Simulation summary

[DFT (r2SCAN)] Cl diffusion along the coincidence interface of Mo(001) with TiN(001), 8:9 coincidence cell, rotation angle 45°, TiN strained by -0.7% and -0.7% (remark: this method missed its lab check; an idealized interface): segregation energy from its most stable site in bulk Mo (negative if bound) = -3.34 eV
[RPBE] Nb diffusion along the Σ13 symmetric tilt grain boundary of bcc Mo with boundary plane (431) and tilt axis [-111] (remark: the same calculation in r2SCAN missed its lab check): segregation energy from its most stable site in bulk Mo (negative if bound) = -0.26 eV